Computed values

MoO$_6$V$_3$ (R3) by HSE06 hybrid DFT → ion-clamped dielectric constant 6.54, real part of the refractive index 2.56, birefringence 0.139, sub-bandgap reflectance 0.192, electronic polarizability 16.4 Å³ per formula unit
CrF$_6$Ti (P$\bar{1}$) by HSE06 hybrid DFT → ion-clamped dielectric constant 2.53, real part of the refractive index 1.59, birefringence 0.059, sub-bandgap reflectance 0.052, electronic polarizability 8.07 Å³ per formula unit